Calculated properties

With transition-state theory on rev-vdW-DF2//r²SCAN+rVV10, we obtain for the reaction O-H* + SiMe3(NMe2) → O-SiMe3* + HNMe2 (SiMe3(NMe2) = (dimethylamino)trimethylsilane) on aminated m-HfO₂(001) slab carrying bridge-bonded NH₂ (3.8 nm⁻²) and bridge-bonded OH (3.8 nm⁻²) (1.06 nm² cell, gas at 10 Pa) (remark: this method missed its lab check on sticking probabilities; a lower path may exist; the slab has a lower form; with estimated vibrations) a log10 k_fwd (k_fwd in s⁻¹, adsorbed reactant) at 250 °C of -8.9.